{"compound": "hcp Ru(11-20) after random deposition of 3.8 O atoms per nm² and a subsequent anneal", "system": "mean of 2 samples, 80 Å² surface cell", "method": "PBEsol + Boltzmann transport", "remark": "the same calculation in r2SCAN missed its lab check", "non-specularity 1 − p of electron scattering (0 if specular)": 0.709, "Δρ·d per surface, thick-film limit, averaged over current directions [μΩ cm nm]": 5.48, "dρ/d(1/t) per surface in the thick-film limit, J ∥ [0001] [μΩ cm nm]": 3.09, "dρ/d(1/t) per surface in the thick-film limit, J ∥ [1-100] [μΩ cm nm]": 7.88}
{"compound": "NiSi(010) (MnP structure type) with a single Ta atom adsorbed per surface supercell", "system": "114 Å² surface cell", "method": "PBEsol + Boltzmann transport", "remark": "the same calculation in r2SCAN missed its lab check on pure metals", "non-specularity 1 − p of electron scattering (0 if specular)": 0.904, "Δρ·d per surface, thick-film limit, averaged over current directions [μΩ cm nm]": 19.66, "dρ/d(1/t) per surface in the thick-film limit, J ∥ [100] [μΩ cm nm]": 14.74, "dρ/d(1/t) per surface in the thick-film limit, J ∥ [001] [μΩ cm nm]": 24.57, "diffuse scattering cross-section per defect, σ_diff [Å²]": 58.2, "Δ(ρd) at 1 defect/nm², relative to the clean surface [μΩ cm nm]": 12.65}
{"compound": "bcc Mo(100) under a thin melt-quenched Ta layer", "system": "layer of 30 atoms per nm², mean of 2 samples, 159 Å² surface cell", "method": "LAK + Boltzmann transport", "remark": "the same calculation in r2SCAN missed its lab check; a learned potential made the layer; the bare face reconstructs in this cell; so thin a layer can crystallize, which makes the result depend on the cell", "non-specularity 1 − p of electron scattering (0 if specular)": 0.727, "thickness-normalised excess resistivity Δρ·d for one surface of a thick film [μΩ cm nm]": 9.77}
{"compound": "body-centred cubic tungsten (110) substrate with a thin melt-quenched TiN coating", "system": "layer of 44 atoms per nm², mean of 2 samples, 114 Å² surface cell", "method": "r2SCAN + Boltzmann transport", "remark": "this method missed its lab check; a learned potential made the layer; so thin a layer can crystallize, which makes the result depend on the cell", "non-specularity 1 − p of electron scattering (0 if specular)": 0.646, "Δρ·d per surface, thick-film limit, averaged over current directions [μΩ cm nm]": 9.39, "dρ/d(1/t) per surface in the thick-film limit, J ∥ [001] [μΩ cm nm]": 12.16, "dρ/d(1/t) per surface in the thick-film limit, J ∥ [1-10] [μΩ cm nm]": 6.63}
{"compound": "Co/Si-terminated B20 CoSi(100) with a flat, clean surface", "system": "cut with its top layer 1.32 Å above the next (Co/Si) layer, primitive surface cell", "method": "LAK + Boltzmann transport", "remark": "the same calculation in r2SCAN missed its lab check on pure metals; leaves out conduction by topological surface states", "non-specularity 1 − p of electron scattering (0 if specular)": 0.167, "Δρ·d per surface, thick-film limit, averaged over current directions [μΩ cm nm]": 38.90, "excess resistivity–thickness product per surface in the thick-film limit, along the less resistive of two orthogonal in-plane directions [μΩ cm nm]": 37.32, "resistivity increase times film thickness per surface in the thick-film limit, for current along the more resistive of two perpendicular surface axes [μΩ cm nm]": 40.49, "non-specularity 1 − p of electron scattering, unrelaxed geometry (0 if specular)": 0.171, "fully diffuse value of one surface's contribution to (ρ − ρ0)d in a thick film [μΩ cm nm]": 233.33}
{"compound": "Al/Pt-terminated B20 PtAl(100) with a flat, clean surface", "system": "cut with its top layer 0.92 Å above the next (Al/Pt) layer, termination variant 1, primitive surface cell", "method": "PBEsol + Boltzmann transport", "remark": "the same calculation in r2SCAN missed its lab check on pure metals; leaves out conduction by topological surface states", "non-specularity 1 − p of electron scattering (0 if specular)": 0.409, "Δρ·d per surface, thick-film limit, averaged over current directions [μΩ cm nm]": 28.59, "excess resistivity–thickness product per surface in the thick-film limit, along the less resistive of two orthogonal in-plane directions [μΩ cm nm]": 27.24, "resistivity increase times film thickness per surface in the thick-film limit, for current along the more resistive of two perpendicular surface axes [μΩ cm nm]": 29.94, "non-specularity 1 − p of electron scattering, unrelaxed geometry (0 if specular)": 0.388, "fully diffuse value of one surface's contribution to (ρ − ρ0)d in a thick film [μΩ cm nm]": 69.94}
{"compound": "body-centred cubic molybdenum (211) substrate with a thin melt-quenched TaN coating", "system": "layer of 44 atoms per nm², mean of 2 samples, 146 Å² surface cell", "method": "PBEsol + Boltzmann transport", "remark": "the same calculation in r2SCAN missed its lab check; a learned potential made the layer", "non-specularity 1 − p of electron scattering (0 if specular)": 0.782, "Δρ·d per surface, thick-film limit, averaged over current directions [μΩ cm nm]": 8.71, "dρ/d(1/t) per surface in the thick-film limit, J ∥ [1-1-1] [μΩ cm nm]": 7.97, "dρ/d(1/t) per surface in the thick-film limit, J ∥ [01-1] [μΩ cm nm]": 9.46}
{"compound": "L10 TiAl(111) with a flat, clean surface", "system": "111 Å² surface cell", "method": "PBEsol + Boltzmann transport", "remark": "the same calculation in r2SCAN missed its lab check on pure metals", "non-specularity 1 − p of electron scattering (0 if specular)": 0.845, "Δρ·d per surface, thick-film limit, averaged over current directions [μΩ cm nm]": 15.00, "dρ/d(1/t) per surface in the thick-film limit, J ∥ [1-10] [μΩ cm nm]": 12.77, "dρ/d(1/t) per surface in the thick-film limit, J ∥ [11-2] [μΩ cm nm]": 17.23, "non-specularity 1 − p of electron scattering, unrelaxed geometry (0 if specular)": 0.821, "fully diffuse value of one surface's contribution to (ρ − ρ0)d in a thick film [μΩ cm nm]": 17.76}